DFT results

Compound & Symmetry & System & Theory & Remark & Result \\
\hline
wurtzite GaN & P6$_3$mc & B incorporated on the Ga sublattice neighboring As incorporated on the N sublattice (BGa–AsN), charge +2 & r2SCAN meta-GGA & such values missed their lab check & initial-state N 1s binding-energy shift from the perfect crystal (one atom 1.5 Å from the defect's centre) 2.15 eV; initial-state N 1s binding-energy shift from the perfect crystal (mean over 2 atoms 2.1 Å from the defect's centre) 1.15 eV; initial-state N 1s binding-energy shift from the perfect crystal (one atom 3.2 Å from the defect's centre) 0.47 eV; initial-state N 1s binding-energy shift from the perfect crystal (one atom 3.6 Å from the defect's centre) 0.52 eV \\
h-BN & - & C incorporated on the N sublattice neighboring a B-on-N antisite defect (CN–BN), at the measured lattice, charge +1 & r2SCAN meta-GGA & such values missed their lab check & initial-state N 1s binding-energy shift from the perfect crystal (one atom 2.3 Å from the defect's centre) 0.46 eV; initial-state N 1s binding-energy shift from the perfect crystal (one atom 2.6 Å from the defect's centre) 1.12 eV; initial-state N 1s binding-energy shift from the perfect crystal (one atom 3.2 Å from the defect's centre) 1.00 eV; initial-state N 1s binding-energy shift from the perfect crystal (one atom 3.3 Å from the defect's centre, the lower in value of 2 sorts there) 0.92 eV; initial-state N 1s binding-energy shift from the perfect crystal (one atom 3.3 Å from the defect's centre, the higher in value of 2 sorts there) 1.24 eV; initial-state N 1s binding-energy shift from the perfect crystal (one atom 3.4 Å from the defect's centre) 1.31 eV \\
wurtzite AlN & P6$_3$mc & Zr incorporated on the Al sublattice neighboring Y incorporated on the Al sublattice (ZrAl–YAl), charge +1 & r2SCAN meta-GGA & such values missed their lab check & initial-state N 1s binding-energy shift from the perfect crystal (one atom 1.3 Å from the defect's centre) 0.58 eV; initial-state N 1s binding-energy shift from the perfect crystal (one atom 2.0 Å from the defect's centre) 1.01 eV; initial-state N 1s binding-energy shift from the perfect crystal (mean over 2 atoms 2.7 Å from the defect's centre) -0.03 eV; initial-state N 1s binding-energy shift from the perfect crystal (mean over 2 atoms 3.1 Å from the defect's centre) 0.65 eV; initial-state N 1s binding-energy shift from the perfect crystal (mean over 2 atoms 3.3 Å from the defect's centre) 0.60 eV; initial-state N 1s binding-energy shift from the perfect crystal (one atom 3.6 Å from the defect's centre) 0.09 eV \\